Calculated properties

Formula & Space group & Theory & Mean free path of electrons at 300 K in r2SCAN [nm] \\
\hline
AuIn2 & Fm-3m & phonons alone in r2SCAN, at 300 K & 15.3 \\
tetragonal RbRuP & No. 129 & phonons alone in r2SCAN, at 300 K & 13.1 \\
orthorhombic La$_{3}$P$_{2}$I & No. 71 & phonons alone in r2SCAN, at 300 K & 7.7 \\
ThCu2Si2 & I4/mmm & phonons alone in r2SCAN, at 300 K & 10.1 \\
rhombohedral Li$_{3}$PdHF$_{2}$ & No. 160 & phonons alone in r2SCAN, at 300 K & 6.4 \\
trigonal Li$_{2}$PdPt & No. 164 & phonons alone in r2SCAN, at 300 K & 29.2 \\
tetragonal KRhAs & No. 129 & phonons alone in r2SCAN, at 300 K & 7.5 \\